Calculated properties

1. TaTiNb4Ge4 (P4/m): rVV10 calculated band gap 0.0 eV
2. Ag2CdSiS3Se (Cm), (010)-oriented surface, 11.7 Å thick film: DFT-PBEsol calculated band gap 1.4 eV
3. Co3Si (I4/mcm), (101)-oriented surface, 4.0 Å thick film: HSEsol calculated band gap 0.0 eV [measured: bulk Co3Si (phase not stated): band gap 0 eV (metallic, no gap)]
4. Ti2Pt2InSb (I-42d): DFT-HSE06 calculated band gap 1.3 eV